DFT results

## strontium aluminum arsenide Sr3Al2As4 [C2/c, no. 15], point defect Li(Sr), 4e site at (0, 0.1, 0.25), most favorable growth conditions for the defect
r2SCAN+rVV10 with HSE06 band edges results
remark: further charges may be stable
formation energy at the VBM for charge state +1: 0.96 eV
formation energy at the VBM for charge state -1: 1.11 eV